{"compound": "NiIr3Sb12", "space_group": "R-3, rhombohedral", "method": "r²SCAN+rVV10", "volume [Å³/atom]": 24.9}
{"compound": "Sr2CoRh2", "space_group": "Immm", "method": "r²SCAN", "volume [Å³/atom]": 22.0}
{"compound": "Na3PtSc3O8", "space_group": "R-3m, rhombohedral", "method": "r²SCAN", "volume [Å³/atom]": 12.3}
{"compound": "TlAg2ICl6", "space_group": "P1", "method": "r²SCAN+rVV10", "volume [Å³/atom]": 26.5}